First-principles data

At the DFT (r2SCAN) level, the V_Si^0 defect in LaIrSi3 [I4mm] shows an energy of a vacancy of the most electronegative element of 1.83 eV and a change of the net moment by a vacancy of 0.00 μB.

At the DFT (r2SCAN) level, the V_O^0 defect in KZn4Sb3O12 [R3] shows an energy of a vacancy of the most electronegative element of 3.43 eV and a change of the net moment by a vacancy of 0.00 μB.